Simulation summary

Q: What does rev-vdW-DF2 give for TaWTe4 (P-6m2) (-2% biaxial strain in the (0001) plane) (remark: doubtful)?
A: The elastic strain energy is 10.16 meV per atom.